First-principles data

Au-Cu compound Au7Cu2 in P-62m
functional: HISS
remark: doubtful
near-Fermi-level density of states (DOS, window half-width ≈ 0.4 eV): 0.248 states/eV per atom

lithium lanthanum yttrium telluride (Li2LaYTe4) in P2/m, neutral Y antisite on the Li site (site 1 of 2), 32-atom simulation cell
functional: HSE
computed largest gap near E_F: 1.279 eV
computed HOMO-LUMO energy gap ΔE_HL: 0.000 eV

Ba-Zn-Ga compound Ba3Zn4Ga2 in C2/m, Al-on-Zn substitution (next to 2 Ga and 1 Zn), 1 of 12 replaced
functional: SG4
remark: doubtful: it includes the strain energy of another functional's geometry
substitutional energy: 0.00 eV

Nb3TiCN3 in R3m, (11-20) face, t_film = 6.2 Å
functional: HSE03
near-Fermi-level density of states (DOS, window half-width ≈ 0.2 eV): 0.324 states/eV per atom

BeCu2Br4 in I-42m, (100) surface, 11.2 Å film
functional: r2SCAN+SOC
computed minimum direct band gap: 2.579 eV

vacancy-ordered double perovskite TiK2Cl6, neutral Cl vacancy defect, 36-atom supercell, elemental reference states
functional: SevenNet-l3i5 (machine-learned potential)
energy of formation: 1.49 eV

Y3Fe4B4C3 in I4/mmm, F substituting for B (site 1 of 2), 12.5% F
functional: HISS
net μ_spin per cell: 17.27 μ_B
maximum atom-resolved spin moment: 2.740 μ_B

La-Y-In compound LaY2In3 in P4/mmm
functional: GGA-PBEsol
computed VBM–CBM gap: 0.00 eV

K-Na-Mg-Bi compound KNaMg2Bi2 in P4mm
functional: DFT-LDA
computed VBM–CBM gap: 0.21 eV

Pt5Cu3 in R-3m
functional: r²SCAN
E_f: -0.16 eV per atom

Hf2ZrNi in P4/mmm, (110) surface, 4.5 Å film
functional: WC
near-Fermi-level density of states (DOS, window half-width ≈ 0.2 eV): 1.100 states/eV per atom

Na2H4AlO4Cl in P4/nmm, neutral Cl vacancy, 48-atom cell, from the pure elements
functional: PET-OMat-S (machine-learned potential)
energy of formation: 3.06 eV

SrPt2GaAl in I-4m2, Ni substituting for Pt, 1 in 10
functional: TM
near-Fermi-level density of states (DOS, window half-width ≈ 0.4 eV): 0.479 states/eV per atom

Nb-W-Rh-Ni compound NbWRh2Ni4 in Cmmm
functional: mBEEF
computed VBM–CBM gap: 0.00 eV

Y-Pt-Ga compound Y6Pt13Ga4 in Im-3m, Ag-on-Pt substitution (6-fold site), 1 of 26 replaced
functional: r2SCAN+SOC
near-Fermi-level density of states (DOS, window half-width ≈ 0.4 eV): 0.382 states/eV per atom

copper fluoride (CuF3) in P6322, Cd-on-Cu substitution, 1 of 6 replaced
functional: TM
computed HOMO-LUMO energy gap ΔE_HL: 0.000 eV